DFT results

According to SevenNet-l3i5 (machine-learned potential), trigonal Sc2YN3 in P-3m1 has a bulk modulus of 175 GPa.